DFT results

SrGe2Te3 (P-3m1) by M06-SX => calculated energy band gap 1.77 eV
LiAu2SbS4 (I-4) by hybrid DFT (HSE06) => calculated energy band gap 0.96 eV